[HSE06] tetragonal Hg5S2Te3 in No. 119, (100) surface, 4.4 Å slab (remark: doubtful: it includes the strain energy of another functional's geometry): surface energy = 0.1 J/m^2
[r²SCAN] ferberite (WFeO4) in No. 13, (001) surface, 9.8 Å slab: surface energy = 1.0 J/m^2
[r2SCAN+D3(BJ)-ATM] cubic KAt in No. 225, (110) surface, 12.7 Å slab: surface energy = 0.2 J/m^2
[HSE06] cubic SnIn3 in No. 221, (111) surface, 5.4 Å slab (remark: doubtful: it includes the strain energy of another functional's geometry): surface energy = 0.3 J/m^2
[HSE06] cubic HgYb in No. 221, (110) surface, 13.0 Å slab (remark: doubtful: it includes the strain energy of another functional's geometry): surface energy = 0.7 J/m^2
[PBEsol] tetragonal NiPdLaSb2 in No. 129, (100) surface, 4.6 Å slab: surface energy = 0.9 J/m^2
[PET-OMat-S (machine-learned potential)] monoclinic Cd2Pb4S3Se3 in No. 12, (010) surface, 12.4 Å slab: surface energy = 0.2 J/m^2
[r²SCAN] trigonal Zr3Hf2N4 in No. 164, (10-10) surface, 11.1 Å slab: surface energy = 2.5 J/m^2
[PBEsol] rhombohedral SnAg6Mg8 in No. 148, (0001) surface, 11.2 Å slab: surface energy = 0.8 J/m^2
[HSE06] double perovskite YSr2SbO6, (010) surface, 5.9 Å slab: surface energy = 1.2 J/m^2
[vdW-DF3-opt2] Sc4CP2 in Pbam, (010) surface, 15.5 Å film (remark: doubtful: it includes the strain energy of another functional's geometry): surface energy = 1.8 J/m^2
[PBEsol] PtAg in Pmmn, (010) surface, 4.7 Å film: surface energy = 1.4 J/m^2
[HSE06] tetragonal In3Sc2La in No. 123, (110) surface, 10.2 Å slab (remark: doubtful: it includes the strain energy of another functional's geometry): surface energy = 0.9 J/m^2
[LDA] tetragonal Sn2Nb in No. 140, (101) surface, 4.3 Å slab (remark: doubtful: it includes the strain energy of another functional's geometry): surface energy = 1.2 J/m^2
[vdW-DF3-opt2] C14 Laves phase Ag2K, (10-10) surface, 14.9 Å slab (remark: doubtful: it includes the strain energy of another functional's geometry): surface energy = 0.4 J/m^2
[PBEsol] hexagonal SnInTi4C2 in No. 187, (11-20) surface, 6.2 Å slab: surface energy = 2.4 J/m^2